DFT results

hexagonal CuPdBa₂Sb₂ (space group P6̄m2, No. 187)
functional: r2SCAN+rVV10
states at the Fermi level per eV per atom of its element (Ba 5d): 0.13
states at the Fermi level per eV per atom of its element (Pd 4d): 0.22
states at the Fermi level per eV per atom of its element (Cu 3d): 0.12
states at the Fermi level per eV per atom of its element (Sb 5s): 0.011
states at the Fermi level per eV per atom of its element (Sb 5p): 0.37

orthorhombic Zn₃Au₂CuHf₂Sc (space group Amm2, No. 38)
functional: r2SCAN meta-GGA
states at the Fermi level per eV per atom of its element (Sc 3d): 0.86
states at the Fermi level per eV per atom of its element (Hf 5d): 1.10
states at the Fermi level per eV per atom of its element (Cu 3d): 0.074
states at the Fermi level per eV per atom of its element (Au 5d): 0.080
states at the Fermi level per eV per atom of its element (Zn 3d): 0.012

monoclinic La₆Sb₃AsP₂ (space group C2/m, No. 12)
functional: r2SCAN+rVV10
states at the Fermi level per eV per atom of its element (P 3p): 0.034

monoclinic U₂PaNa₃S₆ (space group C2/m, No. 12)
functional: r2SCAN meta-GGA
states at the Fermi level per eV per atom of its element (Pa 6d): 0.11
states at the Fermi level per eV per atom of its element (Pa 5f): 1.61
states at the Fermi level per eV per atom of its element (U 6d): 0.33
states at the Fermi level per eV per atom of its element (U 5f): 0.42
states at the Fermi level per eV per atom of its element (S 3p): 0.041